Computed values

The neutral Cd vacancy (site 3 of 3) in CdSe (space group R3m) (calculated in a cell of 24 atoms) was studied in BLYP+D3(BJ) (remark: doubtful: the moment doesn't fit the electron count, so bands are partly filled on this k-mesh), where its calculated largest energy gap near the Fermi level equals 0.826 eV and its calculated gap between the highest occupied and lowest unoccupied levels equals 0.000 eV. When undoped CdSe (phase not stated) is measured, the band gap is 1.7 eV (bulk macrocrystals).

NaPSe3 (space group P-1) was studied in r2SCAN-L, where its electron band mass equals 0.72 m₀.

Cr substituting for Bi (6-fold site) in laitakarite (Bi4Se3) (space group R-3m) (1 in 16) was studied in r2SCAN+D3(BJ) (remark: doubtful: the moment doesn't fit the electron count, so bands are partly filled on this k-mesh), where its total spin moment ms of the cell equals 3.437 Bohr magnetons and its maximum local spin moment equals 3.437 Bohr magnetons.

Within PBEsol, In3Zr3Sc (space group P63/m) (remark: without LO-TO splitting) is found to have a highest phonon wavenumber at q = 0 (without LO–TO splitting) of 200 cm⁻¹.

Within MS1, the neutral Ge vacancy (next to 3 Si and 1 Sn) in Sn4Si3Ge5 (space group P3m1) (supercell size: 36 atoms, reference: pure elements) (remark: doubtful: it includes the strain energy of another functional's geometry) is found to have a defect formation energy of 1.94 eV.

Within rVV10, a two-dimensional (2D) nanosheet of Zr2SSe2Te (space group Cm) (2-layer) (remark: doubtful) is found to have a workfunction of 5.21 eV.

The (10-10) surface of YPt2Sn (space group P63/mmc) (3.9 Å film) was studied in PBEsol, where its workfunction equals 3.88 eV.

In3ZnCo8Mn4 (space group Pm-3m) was studied in r2SCAN, where its calculated band-gap energy equals 0.00 eV.

A neutral Ru vacancy (next to 1 Ag, 9 Al and 4 Ru) in Ru2NiAgAl6 (space group Amm2) (30-atom cell, from the pure elements) was studied in PBEsol, where its defect formation energy equals 1.91 eV.

Within r2SCAN, As substituting for Se (site 2 of 2) in Cu2CdSnSSe3 (space group Cm) (1 in 12) is found to have a substitution energy E_sub of 1.14 eV.

Within N12, Ta7Cr6 (space group R-3m) is found to have a density of states within about 0.4 eV of the Fermi energy of 0.914 states/eV per atom.

Within PBEsol+SOC, UB2 (space group P6/mmm) is found to have a density of states within about 0.4 eV of the Fermi energy of 1.052 states/eV per atom.

Within r2SCAN+D3(BJ)-ATM, W at the In position in thortveitite-type In2Si2O7 (1/6 substitution) is found to have a calculated largest energy gap near the Fermi level of 3.111 eV and a calculated gap between the highest occupied and lowest unoccupied levels of 0.306 eV.

Within SCAN0, vanadium at the Sr position in antiferrodistortive TiSrO3 (1/8 substitution) is found to have a calculated gap between the highest occupied and lowest unoccupied levels of 2.517 eV and a total spin moment ms of the cell of 3 Bohr magnetons.

the ZrScP2(110) surface (space group P4/mmm) (film thickness 5.2 Å) was studied in HSE06 (remark: doubtful: it includes the strain energy of another functional's geometry), where its γ_surf equals 0.84 J/m2.

Within PBEsol, the Nb2Se(100) surface (space group C2/m) (film thickness 6.9 Å) is found to have a workfunction of 3.87 eV.

Within OFR2, Cu8GaSiGe (space group Imm2) (remark: doubtful: it includes the strain energy of another functional's geometry) is found to have a formation enthalpy of -0.02 eV per atom.

Zr5HfB3N2 (space group Cm) was studied in PET-OMat-S (machine-learned potential), where its transverse sound velocity vt of the polycrystalline aggregate equals 3.805 km/s and its θD^el equals 512.1 K.

A neutral Mg-on-Zn antisite in Sr5MgZn2 (space group Fmmm) (32-atom cell, from the pure elements) was studied in HSE06 (remark: doubtful: it includes the strain energy of another functional's geometry), where its defect formation energy equals 0.39 eV.

Within MVS, the Sc6Mg2O(111) surface (space group Fm-3m) (film thickness 20.8 Å) is found to have a workfunction of 4.08 eV.

Within r2SCAN, GaNi2Ca (space group P63/mmc) is found to have a formation enthalpy of -0.38 eV per atom.

Within HSE06, TiHf4N5 (space group I4/m) is found to have a density of states within about 0.2 eV of the Fermi energy of 0.291 states/eV per atom.

HgTl2Se2 (space group Pbam) was studied in r2SCAN (remark: doubtful: two programs disagree under PBEsol), where its c-axis lattice parameter equals 4.240 angstrom.

Within r2SCAN+SOC, the (110) surface of Heusler ScPd2Sn (space group Fm-3m) (9.2 Å film) is found to have a workfunction of 4.00 eV.

Within r2SCAN, NiZnMg2O4 (space group Pm) is found to have a V/N of 11.7 Å3/atom.

Within LDA, the (100) surface of Cs2SrSn2S4 (space group C2/m) (7.9 Å film) is found to have a calculated Eg^dir of 1.731 eV.

The (10-10) surface of MgYPd (space group P-62m) (19.2 Å film) was studied in HSE06 (remark: doubtful: it includes the strain energy of another functional's geometry), where its γ_surf equals 1.17 J/m2.

Within PBEsol+DMFT, the Ni3Sr2(10-10) surface (space group P-3m1) (film thickness 7.0 Å) is found to have a largest screened d-shell local moment in the paramagnetic phase of 0.377 Bohr magnetons, a largest instantaneous d-electron local moment of 0.986 Bohr magnetons and a quasiparticle mass enhancement of 1.988.

Bi2AuF12 (space group P-1) was studied in SevenNet-0 (machine-learned potential) (remark: doubtful: it includes the strain energy of another functional's geometry), where its formation enthalpy equals -1.60 eV per atom.

Within r2SCAN+D3(BJ)-ATM, the PdRhTi4(101) surface (space group P4/mmm) (film thickness 11.6 Å) is found to have a workfunction of 3.26 eV.

Cd at the Al position in Al3Au7 (space group P63mc) (1/12 substitution) was studied in LDA (remark: doubtful: it includes the strain energy of another functional's geometry), where its substitution energy E_sub equals 0.75 eV.

Ti at the vanadium position in Ru5VTa2 (space group Pbam) (1/4 substitution) was studied in PBEsol, where its density of states within about 0.4 eV of the Fermi energy equals 0.584 states/eV per atom.